First-principles data

HSE06 predicts that Be on Si's site in diamond cubic Si (space group Fd-3m) (charge -1, spin 1/2, about Cs symmetry, nucleus: Be with 4 Si at 2.20 to 2.33 Å, part of the defect, 2.33 Å from the atom with the most spin) (remark: probably depends on the cell's size) has a net p spin on the atom (in its PAW sphere) of 0.046 electrons.
r2SCAN gives indium arsenide (space group F-43m, #216) ([11-2] shear on (111) at fixed hydrostatic p = 8 GPa, other σij relaxed, σ and ε taken with respect to the unsheared state at p) a true shear stress (at 1.4% shear strain) of 0.29 GPa, a true shear stress (at 3.5% shear strain) of 0.66 GPa, a true shear stress (at 7% shear strain) of 1.20 GPa, a true shear stress (at 10.5% shear strain) of 1.63 GPa, a true shear stress (at 14% shear strain) of 1.94 GPa and a true shear stress (at 17.5% shear strain) of 2.16 GPa.
DD-r²SCAN gives O on C's site in C (space group Fd-3m) (net spin 0 μB at charge +2 and 1 μB at charge +1) a mass-weighted displacement ΔQ between the charge states (+2/+1) of 1.44 amu^½ Å and a largest displacement of an atom between the charge states (+2/+1) of 0.27 Å.
r²SCAN on HSE06 geometries gives a Sr atom occupying a Hf lattice site next to an interstitial Cu atom in monoclinic hafnium oxide (space group P21/c, #14) (charge +2, spin 1/2, about C1 symmetry, nucleus: Hf with 7 O at 2.01 to 2.33 Å, 2.08 Å from the atom with the most spin) (remark: the isotropic part lacks core polarization) an isotropic ¹⁷⁷Hf hyperfine coupling a of -24.5 MHz and an axial ¹⁷⁷Hf hyperfine coupling b (A∥ = a + 2b) of -0.78 MHz.
harmonic transition-state theory on rev-vdW-DF2 predicts that the reaction Si(CH3)2(N(C(CH3)(NCH(CH3)2))(CH(CH3)2))* → iPr-amd* + Si(CH3)2* on Co(0001) (iPr-amd: N,N'-diisopropylacetamidinate) (remark: this method missed its lab check on barriers) has a log10 of the forward rate constant in s⁻¹ (200 °C) of 6.2, a log10 of the forward rate constant in s⁻¹ (300 °C) of 7.4, a log10 of the forward rate constant in s⁻¹ (400 °C) of 8.2 and a log10 of the backward rate constant in s⁻¹ (300 °C, per site at unit coverages) of 3.0.
HISS gives an O vacancy with added 2 H near the interface of amorphous La2O3 on amorphous SiO2 (6.0 Å into the amorphous SiO2 from interface 1) (remark: one site in one model; a metastable level in HSE06; the passivant doesn't stay bonded at the defect; the defect moves or rebonds away from this site; its rebonding leaves an atom further out short of a bond; an unsure charge correction; the same calculation in HSE06 missed its lab check) a transition level above valence band of amorphous La2O3 (+3/+2) of 1.25 eV.
HSE06 gives one Cl atom replacing one O atom in a-Ga2O3 (at the position of a host O atom formerly bound to Ga (1.79 Å), Ga (1.86 Å) and Ga (1.98 Å)) (remark: a learned potential made the glass; not checked against measurements; one site in one model) a Fermi level, counted upwards from the conduction band minimum, at which the ion takes two electrons and parts into a neutral O vacancy and a distant ion (charge +1) of -0.43 eV.
r2SCAN gives wurtzite AlN with Be on 16.7% of the cation sites and Ge on 16.7% of the cation sites (stress-free, one quasi-random Al32Be8Ge8N48 cell, lowest unconstrained path found for polarization reversal in 48 formula units) (remark: not checked against measurements) a switching barrier of 86.0 meV per formula unit.
harmonic transition-state theory on rev-vdW-DF2 gives the reaction Ru(tmm)(CO)3* → Ru(CH2C(CH)CH2)(CO)3* + H* on Al-terminated RuAl(100) precovered with 3.1 CH3CH(CH2)CH3 per nm² (1.61 nm² cell, tmm: trimethylenemethane) (remark: this method missed its lab check on clean surfaces' barriers; may be too fast, as any rise to the separated fragments isn't counted) a log10 of the forward rate constant in s⁻¹ (200 °C) of -0.4, a log10 of the forward rate constant in s⁻¹ (300 °C) of 1.8, a log10 of the forward rate constant in s⁻¹ (400 °C) of 3.4 and a log10 of the reaction probability per collision from the gas (300 °C, if the layer doesn't block it) of -7.9.
PBE0-D3(BJ)/SMD//B3LYP-D4 gives the aqueous oxidation of the Si-H bond of Si(SiH3)3-H (a cluster model of silicon) by H2O2 (no further explicit waters, etchant at 1 mol/L, one-step oxidation) (remark: this method missed its lab check; a closed shell was kept, though an open one is lower) a Gibbs energy of the transition state relative to the separated reactants (Si-O forms, H-O forms, Si-H breaks, O-O breaks and H transfer, 25 °C) of 141.9 kJ/mol.
HISS + one-dimensional multiphonon theory with HSE06 coupling predicts that an interstitial H atom in hexagonal boron nitride (total spin moment of 0 μB in the +1 charge state and 1 μB in the 0 charge state) (remark: one charge is never the lowest (negative U); the carrier changes its orbital on the way; such values missed their lab check badly, and real capture can be far faster) has a direct multiphonon capture cross-section at 300 K (hole capture at charge 0) of 3.5e-18 cm².
HSE06 predicts that a Pt atom occupying a Si lattice site in 4H-silicon carbide (4H polytype, charge 0, spin 1, on the hexagonal site of Si, about Cs symmetry, nucleus: C with 3 Si at 1.85 to 1.86 Å and 1 Pt at 2.06 Å, 2.06 Å from the atom with the most spin) (remark: the ground state is unsure) has an isotropic ¹³C hyperfine coupling a of 16.8 MHz, an axial ¹³C hyperfine coupling b (A∥ = a + 2b) of 10.7 MHz, a net spin on the atom (in its Voronoi cell) of 0.264 electrons, a net s spin on the atom (in its PAW sphere) of 0.009 electrons and a net p spin on the atom (in its PAW sphere) of 0.131 electrons.
HSE06 on r²SCAN geometries gives an H atom (neighbours Ga at 1.65 Å (which has 3 O), In at 2.09 Å (5 O); nearest O at 2.64 and 2.67 Å) at an O vacancy holding one H (charge +1; as H on metal; the missing O was bonded to 2 In, 1 Ga and 1 Zn; nearest metals Ga at 1.9 Å, In at 2.3 Å, Zn at 2.5 Å, In at 2.7 Å and In at 3.9 Å) in a-InGaZnO (In:Ga:Zn = 4:1:1) (remark: such values missed their lab check, which had only other elements; a learned potential made the glass) a quadrupole coupling C_Q of ²H of 0.070 MHz and a field-gradient asymmetry η of 0.17.
harmonic transition-state theory on optB88-vdW//rev-vdW-DF2 gives the reaction Ru(PhEt)(chd)* → Ru(cyclo[C(CH2CH2)CHCHCHCHCH])(chd)* + H* on Ru(10-15) precovered with 5.9 NH per nm² (1.69 nm² cell, PhEt: ethylbenzene, chd: 1,3-cyclohexadiene) (remark: the same calculation in rev-vdW-DF2 missed its lab check on clean surfaces' barriers; the layer rearranges into a higher form than its reference, and a lower one may exist; the search may have missed a lower arrangement of the layer; may be too fast, as any rise to the separated fragments isn't counted) a log10 of the reaction probability per collision from the gas (300 °C, if the layer doesn't block it) of 0.0.
r²SCAN+rVV10 predicts that the band of the bend of OH bonded to Si (the higher in wavenumber of 2 such; one mode per cell) at the reacting site after the step O-HfBr3* + NH3 → O-HfBr2(NH2)* + HBr (earlier: HfBr4 binds at O-H and loses Br as HBr) on hydroxylated α-cristobalite SiO2(101) (single silanols, 4.9 OH/nm²) (slab model with a cell area of 1.6 nm²) (remark: not checked against measurements; the product may have lower forms) has an infrared intensity (per cell, field normal to the surface) of 19 km/mol.
harmonic transition-state theory on RPBE//rev-vdW-DF2 gives the reaction Ir(EtCp)(chd)* → Ir(chd)* + (EtCp)* on Ir(111) precovered with 5.0 O per nm² (1.61 nm² cell, chd: 1,3-cyclohexadiene) (remark: any barrier to entering the layer is left out; DFT didn't follow the whole path; may be too fast, as any rise to the separated fragments isn't counted) a log10 of the reaction probability per collision from the gas (300 °C, if the layer doesn't block it) of -23.8.
optB88-vdW//rev-vdW-DF2 predicts that the decomposition of adsorbed HCN to adsorbed CH and adsorbed N on silicon-terminated NbSi2(10-12) with 3.9 preadsorbed silicon atoms per square nanometer (periodic surface cell of 1.53 square nanometres) (remark: the same calculation in rev-vdW-DF2 missed its lab check on clean surfaces' barriers; the surface itself rearranges; an adsorbed state may be short-lived; the search may have missed a lower arrangement of the layer) has a reverse activation barrier from the separately adsorbed products of 2.13 eV.
r2SCAN predicts that an O atom (bonded to 3 In and 1 Zn at 1.89 to 2.53 Å) in amorphous In-Zn mixed oxide with a molar In-to-Zn ratio of 2:1 (quenched structure 7, no defects) (remark: such values missed their lab check; a learned potential made the glass) has a quadrupole coupling C_Q of ¹⁷O of -2.03 MHz and a field-gradient asymmetry η of 0.76.
optB88-vdW//rev-vdW-DF2 predicts that the reaction CpZrCl3* + AlH2* → CpZrCl2* + AlH2Cl* on the Al-terminated ZrAl3(110) surface (D0_23 structure) (remark: this method puts whole depositions too far uphill) has a reaction energy (each species adsorbed separately) of -0.64 eV.
r²SCAN+rVV10//rev-vdW-DF2 gives the elementary step *MoOI → *MoI + *O on tetragonal-phase MoSi2(110) with mixed Mo/Si termination (remark: this method puts whole depositions too far uphill) a reaction energy (each species adsorbed separately) of 0.80 eV.
binary-encounter-Bethe (BEB) theory on Hartree-Fock orbitals with an ωB97M-V threshold gives gaseous Mg(iPr)2 (name: diisopropylmagnesium) (remark: not checked against measurements) a total electron-impact ionization cross section at 8 eV of 0.107 Å², a total electron-impact ionization cross section at 10 eV of 0.731 Å², a total electron-impact ionization cross section at 12 eV of 1.57 Å², a total electron-impact ionization cross section at 15 eV of 3.64 Å², a total electron-impact ionization cross section at 20 eV of 8.25 Å² and a total electron-impact ionization cross section at 30 eV of 14.6 Å².
r2SCAN predicts that the P42/nmc tetragonal modification of ZrO2 (εxx = εyy = +1% referred to the polar phase's (101) plane, this phase's own lowest-energy orientation) (remark: the same calculation in r2SCAN+rVV10 missed its lab check) has an energy relative to the polar Pca21 film of 27.1 meV per formula unit.
PBEsol + harmonic transition-state theory on rescaled r²SCAN geometries and vibrations gives B migration by the interstitial mechanism in Zr (space group P63/mmc) (in the slowest direction, along [001]) (remark: the same calculation in r2SCAN missed its lab check on diffusivities) a log10 of the diffusivity in m²/s (100 °C) of -24.8, a log10 of the diffusivity in m²/s (400 °C) of -16.4, a log10 of the diffusivity in m²/s (800 °C) of -12.4, an activation energy of diffusion (Arrhenius slope at 400 °C) of 1.41 eV and a log10 of the diffusion prefactor D0 in m²/s (400 °C) of -5.8.
LDA predicts that the P21/c monoclinic phase of HfO2 with Mg dopants on 3.12% of cation sites and Nb co-dopants on 6.25% (zero stress, one Hf29Nb2MgO64 special quasirandom structure (SQS)) (remark: not checked against measurements) has an energy relative to the polar Pca21 phase of -47.8 meV per formula unit.
RPBE//rev-vdW-DF2 gives the reaction Co(iPr-amd)* + H* → Co* + HiPr-amd* on Co/Si-terminated CoSi2(110) (HiPr-amd: N,N'-diisopropylacetamidine, iPr-amd: N,N'-diisopropylacetamidinate) an activation barrier from the separately adsorbed reactants of 1.01 eV.
RPBE//r²SCAN+rVV10 gives the ligand transfer F* + BI3 → I* + BFI2, which hands I to a top Al atom (originally bonded to 3 O and 3 F) on fluorinated α-Al2O3(0001), with 15.3 F per nm² (1.37 nm² cell) (remark: r2SCAN+rVV10 missed its lab check on barriers; a surface atom is also pulled from its site) an activation barrier (from the adsorbed state) of 2.99 eV, a transition-state energy (relative to the separated reactants) of 3.21 eV, a reverse barrier (from the adsorbed products) of 1.52 eV and an overall barrier (largest rise from any state to a later one, desorption included) of 3.21 eV.
rev-vdW-DF2 predicts that an ordered monolayer of the amine C12H27N (R-NH2 → RNH2*, R = dodecyl) on pristine (0001) facet of Re (4.36 molecules/nm², 2 per cell) (remark: this kind of calculation missed its lab check; such changes were mostly too negative) has a change in work function on coating of -2.85 eV.
optB88-vdW//rev-vdW-DF2 predicts that the transfer of the cyclic ligand from Ni(cyclo[C(CHCH3)CHCHCHCH])* to the Al-terminated NiAl(100) surface, leaving a bare Ni adatom (remark: the same calculation in rev-vdW-DF2 missed its lab check; the saddle is mainly another motion than the bond's breaking) has an activation barrier from the adsorbed reactant of 0.58 eV.
PBEsol on HSE06 geometries predicts that C on N's site next to Ga on Al's site in wurtzite AlN (space group P63mc) (charge 0, spin 1/2, about C1 symmetry, nucleus: Al with 3 N at 1.88 to 1.91 Å and 1 C at 1.94 Å, 1.94 Å from the atom with the most spin) (remark: the isotropic part lacks core polarization) has an isotropic ²⁷Al hyperfine coupling a of -17.0 MHz and an axial ²⁷Al hyperfine coupling b (A∥ = a + 2b) of 2.35 MHz.
optB88-vdW on rev-vdW-DF2 geometries gives an ordered monolayer of the thiol C4H10S (R-SH → RS* + H*, R = butyl, H* on a surface anion) on clean RuO2(110) (3.4 molecules/nm², 2 per cell) (remark: not checked against measurements; r2SCAN+rVV10's magnetism here may be an artefact; noisy by about 0.05 eV) a work function of the uncoated surface of 5.75 eV.
DD-PBE0 on HSE06 geometries gives C on O's site next to interstitial H in bixbyite In2O3 (space group Ia-3) (charge 0, spin 1/2, about C1 symmetry, nucleus: O with 4 In at 2.18 to 2.25 Å and 1 H at 2.19 Å, 2.83 Å from the atom with the most spin) (remark: this charge is never the stable one) an isotropic ¹⁷O hyperfine coupling a of -14.5 MHz, an axial ¹⁷O hyperfine coupling b (A∥ = a + 2b) of -5.94 MHz, a quadrupole coupling eQVzz/h of ¹⁷O of 1.38 MHz and a net spin on the atom (in its Voronoi cell) of 0.033 electrons.
LDA predicts that a (001) TiO2/GeO2 SL (anatase) (alternating 1 and 1 cation layers, stress-free, space group I-4m2, axes of the ideal anatase cell with a ≤ b) (remark: the same calculation in r2SCAN+rVV10 missed its lab check) has a soft-mode share of the ionic permittivity along a of 0.50 and a soft-mode share of the ionic permittivity along b of 0.50.